First-principles data

When MoRuZn (I4mm) is calculated with r²SCAN, the plasma frequency is 4.13 eV, the r.m.s. Fermi speed is 4.46 ×10⁵ m/s, the bulk resistivity × electron mean free path is 13.1 ×10⁻¹⁶ Ω m², the ħω_p,min is 3.35 eV, the ωp,max is 4.47 eV and the electrical resistivity times electron mean free path (ρ·λ) for transport along the best axis is 11.1 ×10⁻¹⁶ Ω m².
We ran r²SCAN on La2Pd2SiP (P-6m2) and found that its plasma frequency is 3.13 eV, its r.m.s. Fermi speed is 4.78 ×10⁵ m/s, its bulk resistivity × electron mean free path is 27.3 ×10⁻¹⁶ Ω m², its ħω_p,min is 0.86 eV, its ωp,max is 3.79 eV and its electrical resistivity times electron mean free path (ρ·λ) for transport along the best axis is 19.1 ×10⁻¹⁶ Ω m².
We ran r²SCAN on BaZn2AlSn (I4mm) and found that its plasma frequency is 4.48 eV, its r.m.s. Fermi speed is 7.44 ×10⁵ m/s, its bulk resistivity × electron mean free path is 19.0 ×10⁻¹⁶ Ω m², its ħω_p,min is 4.14 eV, its ωp,max is 4.65 eV and its electrical resistivity times electron mean free path (ρ·λ) for transport along the best axis is 18.4 ×10⁻¹⁶ Ω m².
When Au2SbF8 (C2/m) is calculated with r2SCAN+rVV10, the plasma frequency is 2.56 eV, the r.m.s. Fermi speed is 7.55 ×10⁵ m/s, the bulk resistivity × electron mean free path is 56.5 ×10⁻¹⁶ Ω m², the ħω_p,min is 0.06 eV, the ωp,max is 4.43 eV and the electrical resistivity times electron mean free path (ρ·λ) for transport along the best axis is 18.9 ×10⁻¹⁶ Ω m².
When CuZnRhO4 (Imma) is calculated with r2SCAN+U, the plasma frequency is 1.32 eV, the r.m.s. Fermi speed is 1.59 ×10⁵ m/s, the bulk resistivity × electron mean free path is 46.9 ×10⁻¹⁶ Ω m², the ħω_p,min is 0.98 eV, the ωp,max is 1.78 eV and the electrical resistivity times electron mean free path (ρ·λ) for transport along the best axis is 25.4 ×10⁻¹⁶ Ω m².
When TiPd6Tl (P4/mmm) is calculated with r²SCAN, the plasma frequency is 3.34 eV, the r.m.s. Fermi speed is 4.71 ×10⁵ m/s, the bulk resistivity × electron mean free path is 24.8 ×10⁻¹⁶ Ω m², the ħω_p,min is 2.67 eV, the ωp,max is 3.62 eV and the electrical resistivity times electron mean free path (ρ·λ) for transport along the best axis is 21.5 ×10⁻¹⁶ Ω m².
When CaAg4Al (Cmmm) is calculated with r²SCAN, the plasma frequency is 6.59 eV, the r.m.s. Fermi speed is 9.14 ×10⁵ m/s, the bulk resistivity × electron mean free path is 11.3 ×10⁻¹⁶ Ω m², the ħω_p,min is 5.36 eV, the ωp,max is 7.39 eV and the electrical resistivity times electron mean free path (ρ·λ) for transport along the best axis is 9.24 ×10⁻¹⁶ Ω m².
We ran r²SCAN on CeBi2Cu2O4S2 (I4/mmm) and found that its plasma frequency is 0.88 eV, its r.m.s. Fermi speed is 0.96 ×10⁵ m/s, its bulk resistivity × electron mean free path is 72.0 ×10⁻¹⁶ Ω m², its ħω_p,min is 0.23 eV, its ωp,max is 1.07 eV and its electrical resistivity times electron mean free path (ρ·λ) for transport along the best axis is 49.8 ×10⁻¹⁶ Ω m².